Calculated properties

Ti5Cu2Ni [I4/mmm] was studied in r2SCAN+rVV10 (remark: doubtful: the cell and its end members may not have kept one structure), where its Ti₅Ni₃–Ti₅Cu₃ mixing energy (Im3̄m endmembers as reference) equals 4.598 meV atom⁻¹.